Calculated properties

We ran r2SCAN+rVV10//rev-vdW-DF2 on the reaction Rh(C2H4)2(Cp)* → Rh(cyclo[CCHCHCHCH])(C2H4)2* + H* on Rh(211) precovered with 11.2 H per nm² (lateral cell area: 1.78 nm²) (remark: the same calculation in rev-vdW-DF2 missed its lab check on clean surfaces' barriers; the clean surface was searched harder than the layer; the slab's lower magnetic state isn't used; the clean surface's value is doubtful) and found that its change in apparent activation energy relative to the clean surface, both measured from the gas phase is 0.85 eV.